Formula  Case  Method  Shortest Br-Ir bond length between adsorbate and surface [Å]
Br2 adsorption complex on clean Ir(111)  coverage 0.98 per nm², reacted: split into 2 × Br (on Ir), 1 Br-Br bond opened  vdW-DF2  2.73